DFT results

1. TaNi5 [F-43m]: DFT-PBEsol near-Fermi-level density of states (DOS, window half-width ≈ 0.2 eV) 0.741 states/eV per atom, isotropic shear modulus μ (Hill approximation) 119.4 GPa, E_Hill 308.6 GPa, single-crystal elastic constant C11 390.7 GPa, single-crystal elastic constant C12 176.0 GPa, single-crystal elastic constant C44 128.2 GPa